| Formula | Space group | System | Functional | Remark | Result |
|---|---|---|---|---|---|
| Ni₆AlSi (nickel aluminum silicide) | P4/mmm | u: 11.7, j: 1.29, double counting: fixed, bands: r2scan, kelvin: 833 | r²SCAN+DMFT at 833 K with U = 11.7 eV, J = 1.29 eV and a fixed double counting, paramagnetic | - | paramagnet's gap by DMFT 0.0 eV; paramagnet's largest lasting local moment along one axis by DMFT 0.20 μB |
| Y-Fe compound YFe | R3̄m | - | r²SCAN with spin-orbit coupling in second variation | - | orbital moment of the most magnetic atom in r2SCAN 0.037 μB |
| SrCoGe₃ (strontium cobalt germanide) | I4mm | - | a learned potential, quasi-harmonic to first order, on a structure that the potential relaxed and DFT didn't | - | mean linear thermal expansion at 300 K by a learned potential 14.1 10⁻⁶/K; mean linear thermal expansion from 300 to 1000 K by a learned potential 14.6 10⁻⁶/K; mean Grüneisen parameter at 300 K by a learned potential 1.68; thermal pressure coefficient at 300 K by a learned potential 3.51 MPa/K; thermal expansion along a at 300 K by a learned potential 16.1 10⁻⁶/K; thermal expansion along b at 300 K by a learned potential 16.1 10⁻⁶/K |
| ScAl2CON | R3m | - | AFQMC on the volume (with the RPA's size correction) | - | volume by AFQMC 11.21 Å³ per atom; correction by AFQMC to the volume 0.4 %; bulk modulus by AFQMC 187.3 GPa |
| Ho(TeO3)Cl | Pnma | (010) surface | r²SCAN+rVV10 | 4f levels left out | ionization potential 7.33 eV |
| Ti3GeN | Cmcm | - | r2SCAN meta-GGA | - | volume 13.4 Å³/atom |
| Ni₅GeO₄(BO₃)₂ | Pmc2₁ | - | r²SCAN+U | - | volume 9.3 Å³/atom |
| cementite (triiron carbide) | Pnma | (011) surface plane | r2SCAN meta-GGA | - | surface energy 2.01 J/m2 |
| Ba₃Si₄P₆ | P2₁/m | - | DD-r²SCANH with spin-orbit coupling | - | excess of the least direct gap over the band gap by DD-r2SCANH 0.00 eV |
| Rh2FeGa | I4/mmm | - | PBEsol+DMFT at 600 K with a fixed double counting, paramagnetic | - | paramagnet's gap by DMFT 0.0 eV; largest instantaneous local moment along one axis by DMFT 3.10 μB; paramagnet's largest lasting local moment along one axis by DMFT 2.98 μB |
| CdIn₄Sb₄Se | R3m | - | r²SCAN+rVV10 | - | shear modulus 21 GPa; Young's modulus 54 GPa |
| SrCu₃Mn₄O₁₂ (strontium copper manganese oxide) | Im3̄ | - | HSE06 hybrid DFT | - | volume 9.4 Å³/atom |
| Fe₃Ni₁₂Ge (iron nickel germanide) | P4/mmm | - | r2SCAN meta-GGA | - | magnetisation μ0M in r2SCAN 1.13 T |
| Y-Co-Al compound YCoAl₂ | Cmcm | - | r2SCAN meta-GGA | - | shear modulus 52 GPa; Young's modulus 132 GPa |
| kolbeckite (ScPO₄·2H₂O) | - | - | r²SCAN+rVV10 | - | bulk modulus 56 GPa |
| (110)-oriented Al₂GeTe surface | I4̄2d | - | r2SCAN meta-GGA | - | surface energy 0.68 J/m2 |